First-principles data

We ran DFT (r2SCAN) on NaTiF<sub>4</sub> (No. 60) and found that its gravimetric energy density as a cathode for Na-ion batteries is 540 Wh/kg.